Calculated properties

Crystal  System  Functional  Remark  Result
polar orthorhombic (Pca21) Hf$_{0.5}$Zr$_{0.5}$O$_2$ with Ge on 6.25% of the cation sites  (001) film, -3% biaxial strain, Hf$_{15}$Zr$_{15}$Ge$_2$O$_{64}$ SQS cell, single domain, axis 1 = long axis, axis 3 ∥ P (fluorite reference)  DFT (PBEsol)  not checked against measurements; functionals disagree widely  piezoelectric charge constant d$_{33}$,f of a clamped film, perpendicular to the film plane -1.27 pm/V
the reaction MoO2(acac)2(g) + 6 SiH(CH3)3(g) → Mo(s) + 6 Si(CH3)3(OH)(g) + 5/2 CHCCCH(g) + 9/2 H2(g)  acac: acetylacetonate  r2SCAN+rVV10//rev-vdW-DF2  this method missed its lab check, putting depositions too far uphill  reaction energy without zero-point or thermal corrections 7.17 eV; ΔG at 200 °C with each gas at 1 bar 1.86 eV; ΔG at 300 °C with each gas at 1 bar 0.91 eV; ΔG at 400 °C with each gas at 1 bar -0.07 eV